1. La2Hf2O7(110) on top of CuGaSe2(110): r2SCAN+rVV10 work of separation 0.73 J/m², shortest distance across 1.85 Å, interface dipole -1.46 eV
2. TaN(10-11) (P-6m2) on top of YTaO4(010): r2SCAN+rVV10 (remark: this method failed a lab check: work of separation) work of separation 2.25 J/m²
3. Rh2P(110) on top of YMg(110): r2SCAN+rVV10 work of separation 3.74 J/m², shortest distance across 2.77 Å, contact potential 1.13 eV
4. Cmcm Pd3Te2(110) on Cmcm YSi(010): r2SCAN+rVV10 work of separation 2.41 J/m², shortest distance across 2.29 Å, contact potential 2.47 eV
5. GaP(110) on top of ZnSe(110): r2SCAN+rVV10 work of separation 1.50 J/m², shortest distance across 2.33 Å, interface dipole 0.06 eV
6. ZrRu(110) on top of AlSb(110): r2SCAN+rVV10 (remark: this method failed a lab check: work of separation) work of separation 2.27 J/m²
7. AlInAs2(112) [zincblende (110)] on top of AlInP2(112) [zincblende (110)], lattice match 2: r2SCAN+rVV10 work of separation 1.83 J/m², shortest distance across 2.38 Å, interface dipole -0.05 eV
8. TiAlN2(001) [rock salt (100)] on top of tetragonal YSi2(001): r2SCAN+rVV10 work of separation 1.90 J/m², shortest distance across 1.96 Å, contact potential -2.86 eV
9. VFeSb(110) on top of KHgF3(110): r2SCAN+rVV10 work of separation 2.34 J/m², shortest distance across 1.81 Å, interface dipole -1.28 eV
10. Fd-3m Ge(110) on F-43m InP(110): r2SCAN+rVV10 work of separation 1.95 J/m², shortest distance across 2.36 Å, interface dipole 0.13 eV
11. Mo(110) on top of CaZrO3(100): r2SCAN+rVV10 (remark: this method failed a lab check: work of separation) work of separation 2.07 J/m²
12. Fm-3m NiSi2(110) on P-4m2 InGaSb2(100) [zincblende (110)]: r2SCAN+rVV10 (remark: this method failed a lab check: work of separation) work of separation 1.18 J/m²